DFT results

PBEsol gives MgCa3O8 [R-3] a theoretical bandgap energy of 3.22 eV. HSE06 gives Ti3Si2Ge4 [C2] a theoretical bandgap energy of 0.00 eV. DD-r2SCANH gives W3SeO12 [R-3] a theoretical bandgap energy of 3.23 eV. r2SCAN predicts that TlK(11-20) [P63/mmc] (thickness t = 10.7 Å) has a theoretical bandgap energy of 0.00 eV. HSE06+D3 predicts that In2AlSe3 [P1] has a theoretical bandgap energy of 1.83 eV. optB86b-vdW predicts that ZnRh2Y2(010) [Immm] (thickness t = 11.6 Å) has a theoretical bandgap energy of 0.00 eV. HSEsol gives Rh8ZrSb2(001) [Immm] (thickness t = 18.2 Å) a theoretical bandgap energy of 0.00 eV. SCAN0 predicts that In2LiSe3I [P1] has a theoretical bandgap energy of 3.05 eV.